crystal & symmetry & system & method & result \\
\hline
monoclinic PbCuAsO4 & P2/c, No. 13 & temperature: 600, bands: hse06, carriers: electrons, doping: 19 & AMSET without the carriers' screening of phonons (r2SCAN's bands fitted to HSE06's, with spin-orbit coupling) & AMSET-calculated electron mobility μ_e at 600 K 4 cm²/(V s); second-best-axis μ_n at 600 K computed with AMSET 3 cm²/(V s); polar optical phonon (POP) fraction of intrinsic electron scattering at 600 K 99 %; 1/τ_POP (electrons, pure crystal, 600 K) 550.0 per ps; electron drift mobility μ computed using AMSET at a carrier density of 10¹⁹ cm⁻³ and 600 K 3 cm²/(V s); electron conductivity σ_n at 600 K (10¹⁹ electrons/cm³, AMSET) 5 S/cm \\
monoclinic CuMg2InSe4 & Cm, No. 8 & - & r2SCAN & ε_∞ (r2SCAN) 7.46 \\
Ca2HfO4 & P42/ncm & (111) surface & r2SCAN & surface energy σ 1.15 J m⁻² \\
tetragonal Zr4TaN4 & I4/m, No. 87 & - & Eliashberg theory (on r2SCAN's linear response, with PBEsol's spin-orbit correction) & product λ⟨ω²⟩ of EPC constant and mean square phonon frequency in r2SCAN, with any SOC correction 765 meV²; logarithmic average phonon frequency ω_log in r2SCAN, including any spin-orbit correction 29.8 meV \\